First-principles data

rev-vdW-DF2 run on free-standing ML TiS3 with Cl incorporated on an interior S lattice site (remark: depends on the cell's size; a carrier spreads over the cell; such values missed their lab check) finished: charge-state transition level (0/1+) referenced to the VBM = 0.00 eV, charge-state transition level (0/1+) under the CBM = 0.30 eV, ε(+1/0) vs. vacuum = -5.58 eV
r2SCAN+rVV10 run on a shorted capacitor of tetragonal (P4mm) PbZr0.5Ti0.5O3 (001) between Ni-ended NiAl(001) electrodes, 17 cation planes thick, ending in (Zr,Ti)O2, ordered alloy, CsCl-type NiAl strained to fit the film, abrupt single-domain model, at the interface that the polarization points toward (remark: not checked against measurements) finished: height of the first electrode layer above the film's outermost cations = 1.75 Å, out-of-plane buckling of the electrode's atomic layer adjacent to the film = 0.00 Å, electrode Bader charge (half nearest the interface) = -0.64 e/nm², mean Bader charge on the outermost oxygen atoms of the film = -1.25 e, max. height of film O above the film's terminating cation layer = -0.26 Å